| formula | space group | theory | result | experiment |
|---|---|---|---|---|
| NdSbO4 | P21/c | HSE | density 6.89 g/cm³; energy above competing phases -54 meV/atom | - |
| zinc-blende ZnO | - | r²SCAN | density 5.70 g/cm³; energy above competing phases 9 meV/atom; cohesive energy 3.76 eV/atom | ZnO (P63mc): cohesive energy 173.8 kcal/mol; ZnO (zincite, P63mc): density 5.6 g/cm³ |